DFT results

According to DFT-r2SCAN, substitutional Ta on the Cu sublattice at the (211) twin boundary in θ-CuAl2 (Cu substitutional site, 3.1 Å off the boundary plane, 1 solute/0.74 nm²) (remark: not checked against measurements; a lower, rearranged form isn't counted) has a ΔE_seg from a substitutional site in bulk CuAl2 (negative = attractive) of -0.07 eV.

At the DFT-r2SCAN level, substitutional Si on an Al site at the metastable Al-terminated θ-CuAl2(001)/N-terminated WC-type TaN(0001) coincidence interface (one solute per 1.08 nm² of interface, lattice-matched at 3:15 surface cells with a 15° twist, mismatch strain of 0.1% and -3.7% taken up by TaN) (remark: not checked against measurements; an idealized interface, with no sites tried inside the TaN; the clean interface may be only metastable; a lower structure may exist) shows an impurity segregation energy at the most favourable site with respect to a substitutional lattice site in bulk CuAl2 (negative = exothermic) of -0.42 eV.

At the r2SCAN+rVV10 level, Ti substituting for Cu at the coincidence interface of Al-terminated θ-CuAl2(001) with two sheets of graphene (substituting for Cu 2.5 Å from the interface plane, one solute atom per 1.08 nm², matched at 3:20 surface cells, rotated by 15°, graphene strained by 3.5% and -0.4%) (remark: not checked against measurements; an idealized interface, with no sites tried inside the graphene; may depend strongly on the coverage) shows a ΔE_seg from a substitutional site in bulk CuAl2 (negative = attractive) of -0.32 eV.